Computed values

Within PBEsol on HSE06 geometries, interstitial H (H_i) in indium phosphide (S = 1/2 center, net charge 0, symmetry ~C3v) (remark: this charge is never the stable one) is found to have a sum of H atomic spin populations of 0.10 electrons, a sum of In atomic spin populations of 0.47 electrons and a sum of P atomic spin populations of 0.42 electrons.
Within RPBE on r2SCAN geometries, an additional phosphorus atom in the amorphous Ta40W35Si25 matrix (relaxation started from the biggest holes in the network, averaged over sites) (remark: the same calculation in r2SCAN missed its lab check; a learned potential made the glass; the glass settled further at some sites; single hops understate the barrier to diffusion) is found to have a lowest hopping barrier (single jump) of 1.10 eV and a dissolution energy at the saddle point of the lowest-barrier hop, relative to bulk P of 0.60 eV.
B on Al's site next to Zr on Al's site in wurtzite AlN [P63mc] (charge 0, spin 1/2, about C1 symmetry, nucleus: Zr with 5 N at 2.08 to 2.77 Å, part of the defect and with the most spin) was studied in HSE06 (remark: hardly checked against measurements for such a metal; the orbital term is left out, and may be large; the isotropic part lacks core polarization), where its ⁹¹Zr anisotropic hyperfine coupling constant b (A∥ = a + 2b) equals -14.4 MHz.
Within r2SCAN molecular dynamics, the recoil ejection of S from the surface of S-modified Mo(100) (5.1 S nm⁻² added to the bare surface) (outermost S atom with 5 S-Mo bonds to the surface, 7.471 eV recoil along the outward surface normal, 0.79 nm² cell, 0 K, single trajectory) is found to have a ΔE_pot(t = 8.13 fs) of 0.73 eV, a ΔE_pot(t = 17.01 fs) of 2.11 eV, a ΔE_pot(t = 25.47 fs) of 3.43 eV, a ΔE_pot(t = 37.99 fs) of 4.90 eV, a ΔE_pot(t = 54.43 fs) of 5.72 eV and a ΔE_pot(t = 71.41 fs) of 6.34 eV.
A Mg–vacancy defect pair (Mg_Ga–V_P) in gallium phosphide (charge +1, spin 1/2, about C3v symmetry, nucleus: P with 4 Ga at 2.36 Å, 5.77 Å from the atom with the most spin, mean of 6 alike) was studied in DD-PBE0 on HSE06 geometries (remark: this charge is never the stable one; the isotropic part lacks core polarization), where its ³¹P isotropic hyperfine interaction a_iso equals 13.7 MHz and its b(³¹P) (A∥ = a + 2b) equals 1.34 MHz.
Within RPBE, C diffusion along the coincidence interface of Ru(0001) with Ta-terminated WC-type TaN(0001) (16:13 surface unit cells, twist angle 13.9°, in-plane strain in TaN of 2.2% and 2.2%) (remark: the same calculation in r2SCAN missed its lab check; an idealized interface; metastable, as the host can rebuild around the defect) is found to have an activation enthalpy of diffusion in the [2-1-10] direction, including any defect formation enthalpy of 2.62 eV, an activation enthalpy of diffusion in the [01-10] direction, including any defect formation enthalpy of 2.62 eV, an activation energy in the easiest direction minus the bulk value of 1.23 eV and a lowest grain-boundary diffusion activation energy relative to bulk, including the segregation energy of -0.88 eV.
Within r2SCAN with half a core hole, an O atom (of a hydroxyl; neighbours Ga at 1.88 Å (which has 5 O), In at 2.21 Å (6 O); H at 0.971 Å; 0.97 Å from the defect) at interstitial H (charge +1; as a hydroxyl; nearest metals Ga at 2.4 Å, In at 2.4 Å, Zn at 2.5 Å, Ga at 2.6 Å and Ga at 2.9 Å) in amorphous multicomponent oxide with In, Ga and Zn cations in a mole ratio of 2:3:1 (remark: such values missed their lab check; a learned potential made the glass) is found to have an E_onset(with defect) − E_onset(without defect) for the same atom's O K-edge absorption of 2.31 eV and an O K-edge XAS spectral centroid relative to that of the same atom in the absence of the defect of 1.11 eV.
A K atom occupying a Pb lattice site (K_Pb) in clausthalite (lead selenide) was studied in r2SCAN+rVV10, where its Bader charge of the K atom in charge state -1 equals 0.77 e.
An Al atom (in C2H5Al; bonded to C, and to 3 O of the surface) of the adsorbed product of the step O-H* + O-AlEt2* → (O)2AlEt* + C2H6 (earlier: AlEt3 monomer binds at O-H and loses Et as C2H6) on hydroxylated α-Al2O3(0001), with 15.3 bridging OH per nm² (coverage 0.73 per nm²) was studied in HSE06 ΔSCF on r2SCAN+rVV10 geometries (remark: its lab check passed, but had no case like this; the product may have lower forms), where its binding energy offset of the aluminum 2p3/2 photoemission peak from the substrate's own peak equals -0.34 eV.
Within LAK with a full core hole on r2SCAN geometries, an O atom (neighbours Ga at 1.81 Å (which has 4 O), Zn at 1.89 Å (4 O), Zn at 1.94 Å (4 O)) in amorphous multicomponent oxide with In, Ga and Zn cations in a mole ratio of 5:1:6 (quenched structure 6, no defects, broadening of 1 eV, energy axis shifted so the ZnO peak matches experiment) (remark: such values missed their lab check; a learned potential made the glass) is found to have an onset energy of the oxygen K-edge NEXAFS spectrum at the 0.25 Mb level of 531.98 eV, an O K-edge XAS centroid (528–548 eV) of 538.75 eV, an O K-edge XAS peak position (1st of 4 peaks) of 535.6 eV, an energy of the 2nd of 4 maxima in the oxygen K-edge X-ray absorption spectrum of 537.9 eV, an O K-edge absorption peak energy (3rd of 4 peaks) of 543.1 eV and a X-ray absorption peak energy Ep (O K edge, 4th of 4 peaks) of 546.3 eV.
Ga migration by the interstitial mechanism in Ti2N [P42/mnm] was studied in r²SCAN, where its local magnetic moment on Ga in the most stable configuration equals 0 μB, its relaxation volume Ω_rel of the lowest-energy state equals 13.3 Å^3, its d_min(Ga-Ti) in the lowest-energy configuration equals 2.30 Å and its d_min(Ga-N) in the lowest-energy configuration equals 2.68 Å.
Within BEEF-vdW on rescaled rev-vdW-DF2 geometries, Pd in place of one Mo atom 0.6 Å below the Si-terminated Mo3Si(110) surface (remark: the same calculation in rev-vdW-DF2 missed its lab check on pure metals) is found to have a substitutional energy of Pd at the Mo site (μ_Pd and μ_Mo from the pure solids) of -0.11 eV and an energy of segregation from the corresponding site 4.1 Å deep to this site (negative if favorable) of -1.45 eV.
A Hf atom occupying a Ta lattice site (Hf_Ta) in tantalum disilicide [P6_222, No. 180] was studied in r²SCAN, where its partial charge on hafnium from Bader analysis equals 1.35 e, its Hf site moment, m(Hf) equals 0 μB, its V_rel equals 4.1 Å^3, its minimum Hf-Si distance equals 2.63 Å and its minimum Hf-Ta distance equals 3.23 Å.
Interstitial B in WC [P-6m2] (most stable site, B next to 3 C, B taken from B2H6 with release of H2) was studied in RPBE on rescaled r2SCAN geometries (remark: not checked against measurements), where its solution energy without ZPE correction equals 1.00 eV and its ΔE_sol (with r2SCAN ZPE correction) equals 0.70 eV.
Within LAK on r2SCAN geometries, P-4m2 GaAlAs2 with 6.8×10²⁰ Cd atoms/cm³ occupying 6.25% of the Al positions (ordered alloy supercell, periodic charge-neutral doping, pristine r2SCAN lattice constants, SOC not included) (remark: not checked against measurements) is found to have a M_rms·V_cell for dopant scattering of holes (q = 0.55 Å⁻¹, states 0.21 eV from Ev) of 8 eV Å³.
Within B3LYP-D4/C-PCM, the first intermediate in H3PO4-induced Al–As bond rupture in water for an AlCl2(H2O)–AsH2 cluster representing AlAs (3 further explicit waters, etchant at 1 mol/L, a path on which the metal first binds the new group; at this point: with the bond whole and no new group other than water on the metal) is found to have a length of the Al–As bond to the leaving group of 2.716 Å.
Bi on Ge's site in alpha-GeSe [Pnma] (in the growth that favours it most, with chemical potentials relative to the elements of -0.42 eV for Bi and 0 eV for Ge) was studied in r2SCAN+rVV10 with HSE06 band edges (remark: not checked against measurements), where its ΔEf(q = +1) with the Fermi energy at the VBM equals -0.09 eV, its ΔEf(q = -1) with the Fermi energy at the VBM equals 2.24 eV, its ΔEf(q = -3) with the Fermi energy at the VBM equals 5.58 eV and its formation energy ΔEf with the Fermi level at the center of the bandgap equals 0.59 eV.
An O vacancy with added NH (charge 0; 0.1 Å into the amorphous In3GaZn2O8 from the interface; nearest its centre are H at 0.5 Å, N at 0.5 Å and Zn at 2.0 Å) in a stack of amorphous HfO2 film on amorphous In3GaZn2O8 was studied in PBEsol on HSE06 geometries (remark: atoms' shifts narrowly missed their lab check; one small model of the interface; a lower structure may be missing), where its initial-state shift in the 2p binding energy of one zinc atom caused by the defect centered 2.0 Å away equals 0.00 eV, its average initial-state Hf 4f BE shift due to the defect for 2 atoms 2.3 Å from its center equals -0.12 eV, its initial-state shift in the 1s binding energy of one oxygen atom caused by the defect centered 2.4 Å away equals -0.02 eV, its defect-induced ΔEB(O 1s) (initial state, one atom 2.8 Å from the defect center, lower of 2 distinct values there) equals -0.01 eV, its initial-state ΔBE(O 1s) due to the defect (single atom, higher ΔBE of 2 site types 2.8 Å from defect center) equals 0.05 eV and its defect-induced O 1s XPS binding energy shift in the initial-state approximation, averaged over the 2 atoms forming the lower-valued of 2 sets located 2.9 Å from the center of the defect equals -0.06 eV.
The band of the S-H stretch of SH bonded to Zn (one mode per cell) at the reacting site before the step S-H* + MoO2Cl2 → S-MoO2Cl* + HCl on ZnS(110) (B3 structure) with a partially dissociated H2S layer (1:1 with surface Zn, one-third present as SH + H) (1.2 nm² supercell) was studied in PBEsol (remark: not checked against measurements; rough, from few k-points), where its integrated IR absorption intensity per cell, summed over both in-plane polarisations equals 6.4 km/mol.
Within BEEF-vdW on rev-vdW-DF2 geometries, an ordered monolayer of the carboxylic acid C7HF5O2 (R-COOH → RCOO* + H*, R = pentafluorophenyl, H* on a surface anion) on bare rutile SnO2(110) (2.33 molecules per nm², 1 per cell) (remark: this kind of calculation missed its lab check; sensitive to the slab's thickness; such changes were mostly too negative) is found to have a coating-induced vacuum level shift without band bending of -1.20 eV.
antimony-doped cubic-phase SrTiO3 (Pm-3m) (Sb on 3.7% of Ti sites, 6.2×10²⁰ Sb atoms per cm³) (neutral dopants in a periodic supercell, undoped r2SCAN lattice parameters, without SOC) was studied in LAK on r2SCAN geometries (remark: the same calculation in HSE06 missed its lab check; forms that distort the whole host were lower), where its Fermi level position above the VBM equals 2.702 eV, its electron conductivity effective mass equals 0.764 m₀ and its unscreened plasma frequency equals 1.06 eV.
nitrogen vacancy near the Si3N4/GaN(1-100) interface (6.3 Å into the GaN from interface 2, at a site bonded to 4 Ga, Fermi level at the VBM of GaN, against N2 molecules) was studied in HISS (remark: one site in one model; not checked against measurements), where its ΔHf (q = +1) equals 1.12 eV, its ΔHf (q = 0) equals 4.64 eV and its ΔHf (q = -1) equals 8.23 eV.
An O atom (bonded to 3 In; 3.72 Å from the defect) at interstitial H (charge +1; as a hydroxyl; nearest metals In at 2.8 Å, In at 2.9 Å, In at 2.9 Å, In at 3.0 Å and In at 3.0 Å) in amorphous multicomponent oxide with In, Ga and Zn cations in a mole ratio of 10:1:1 was studied in HSE06 on r2SCAN geometries (remark: such values missed their lab check; a learned potential made the glass; includes a lasting rearrangement of the glass), where its ¹⁷O NMR quadrupolar coupling parameter C_Q equals 5.05 MHz.
Within rev-vdW-DF2, the reaction Ru(dmbd)(CO)3(g) + 3 CH3OH(g) → Ru(s) + dmbd(g) + 6 HCHO(g) (dmbd: 2,3-dimethylbutadiene) (remark: this method missed its lab check, putting depositions too far uphill) is found to have a ZPE-uncorrected reaction energy (electronic energies only) of 5.11 eV, a Gibbs reaction energy at 200 °C, all gases at 1 bar each of 2.52 eV, a Gibbs reaction energy at 300 °C, all gases at 1 bar each of 2.08 eV and a Gibbs reaction energy at 400 °C, all gases at 1 bar each of 1.65 eV.